{"formula": "ordered Cd0.5Zn0.5Se0.75Te0.25", "sg": "Pm", "case": "neutral Te-on-Cd antisite defect (Te_Cd) (site 3 of 4), 32-atom supercell, elemental reference states", "xc": "r2SCAN+D4", "remark": "doubtful: it includes the strain energy of another functional's geometry", "defect formation energy [eV]": 3.23}
{"formula": "(110)-oriented AlAuTa2 surface", "sg": "P4mm", "case": "6.0 Å thin film", "xc": "TASK", "electron work function [eV]": 4.23}
{"formula": "Cu3O6Ru", "sg": "R-3", "case": "Fe substitutional on Ru (Fe_Ru) (site 2 of 2), 1 of 4 replaced", "xc": "r2SCAN+rVV10", "DOS within ~0.4 eV of EF [states/eV per atom]": 0.392, "spin polarisation near the Fermi level [%]": -21.62, "net magnetic moment of the simulation cell (spin only) [μB]": 3.969, "highest spin moment of any atom [μB]": 2.113}
{"formula": "(0001)-oriented BPd6Y2 surface", "sg": "R-3m", "case": "9.3 Å thin film", "xc": "r2SCAN", "surface energy γ [J m-2]": 1.36}